First-principles data

hexagonal CsMgCl3 (P63/mmc), (11-20) surface, 7.4 Å film by PBE => E_surf 0.1 J/m²
trigonal hafnium zirconium nitride HfZr2N3 (10-10) (No. 164), 5.6 Å film by optB88-vdW (remark: doubtful: it includes the strain energy of another functional's geometry) => E_surf 2.9 J/m²
orthorhombic platinum nickel silicide PtNiSi2 (100) (No. 31), 3.5 Å film by RPBE (remark: doubtful: it includes the strain energy of another functional's geometry) => E_surf 1.4 J/m²
wurtzite GaAs (P63mc), (11-20) surface, 4.0 Å film by PBE+D4 (remark: doubtful: it includes the strain energy of another functional's geometry) => E_surf 0.7 J/m²; vs observed: GaAs (F-43m): surface energy 0.76 J/m² ((110) face, fracture surface energy)
hexagonal CSTl2V (11-20) (No. 187), 3.5 Å film by PBEsol => E_surf 0.7 J/m²
zinc-blende cobalt mononitride (110), 7.5 Å film by PW91 (remark: doubtful: it includes the strain energy of another functional's geometry) => E_surf 1.2 J/m²
ZnCdO2 (P4/mmm), (110) surface, 4.6 Å film by PBE => E_surf 0.4 J/m²
CuPt-ordered Ga0.5Al0.5As (11-20), 8.1 Å film by PBE+D3(BJ) (remark: doubtful: it includes the strain energy of another functional's geometry) => E_surf 0.9 J/m²
trigonal CGeSi4 (11-20) (No. 156), 7.2 Å film by PET-OMAD-S (machine-learned potential) => E_surf 0.9 J/m²
B2 NiAl (Pm-3m), (110) surface, 8.2 Å film by SevenNet-l3i5 (machine-learned potential) => E_surf 1.5 J/m²
Ga2AlAs3 (Imm2), (010) surface, 12.1 Å film by PBEsol => E_surf 0.7 J/m²
Ga3N2As (Imm2), (100) surface, 5.1 Å film by PBEsol => E_surf 1.0 J/m²
monoclinic BaClSb (010) (No. 9), 5.3 Å film by PBE (remark: doubtful: the cells may differ in a second way, such as a distortion that only some of them made, so their differences needn't come from the stated change) => E_surf -0.1 J/m²
rhombohedral ordered In0.5Ga0.5N (11-20) (No. 166), 6.3 Å film by PBE (remark: doubtful: it includes the strain energy of another functional's geometry) => E_surf 1.1 J/m²
tetragonal NiCuAl2 intermetallic (No. 123), (110) surface plane, 8.2 Å film by PBE (remark: doubtful: it includes the strain energy of another functional's geometry) => E_surf 1.3 J/m²
rhombohedral ordered In0.6Al0.4As0.8Sb0.2 (11-20) (No. 160), 8.6 Å film by PET-OMat-S (machine-learned potential) => E_surf 0.4 J/m²